| compound | space group | functional | result |
|---|---|---|---|
| Bi2TeSe3Cl8 | P1 | HSE06+D3 | density 3.940 g/cm³; mean distance to the nearest neighbour 2.560 Å; lattice constant a 7.256 Å; lattice constant b 7.321 Å; lattice constant c 8.766 Å; mean distance from Te to its 2 nearest neighbours 2.489 Å |
| CdHg2Mg5Se8 | No. 8 | HSE06 | density 4.790 g/cm³; mean distance to the nearest neighbour 2.596 Å; lattice constant a 27.87 Å; lattice constant b 4.277 Å; lattice constant c 7.398 Å; β of the conventional cell 95.03 ° |
| AlGaTe5 | No. 1 | HSE06+D3 | density 5.291 g/cm³; mean distance to the nearest neighbour 2.655 Å; mean distance from Al to its 4 nearest neighbours 2.643 Å; mean distance from Ga to its 4 nearest neighbours 2.653 Å |
| GeHf4Si3V4 | No. 38 | r²SCAN | density 9.303 g/cm³; mean distance to the nearest neighbour 2.609 Å; lattice constant a 5.192 Å; lattice constant b 5.193 Å; lattice constant c 14.23 Å; mean distance from Ge to its 9 nearest neighbours 2.667 Å |
| MgCr5Se8 | F-43m | r²SCAN | density 5.025 g/cm³; mean distance to the nearest neighbour 2.519 Å; lattice constant a 10.66 Å; mean distance from Se to its 4 nearest neighbours 2.542 Å |
| As8CaNi2Pd2Sr3 | No. 8 | r²SCAN | density 6.148 g/cm³; mean distance to the nearest neighbour 2.630 Å; lattice constant a 8.855 Å; lattice constant b 9.048 Å; lattice constant c 8.599 Å; β of the conventional cell 104.9 ° |
| At6C3In4Lu2 | No. 12 | r2SCAN+D3(BJ) | density 8.782 g/cm³; mean distance to the nearest neighbour 2.708 Å; lattice constant a 6.741 Å; lattice constant b 11.28 Å; lattice constant c 10.47 Å; β of the conventional cell 91.02 ° |
| Au2BaSnSr | No. 5 | r²SCAN | density 8.444 g/cm³; mean distance to the nearest neighbour 3.066 Å; mean distance from Ba to its 15 nearest neighbours 3.688 Å; mean distance from Sr to its 15 nearest neighbours 3.683 Å |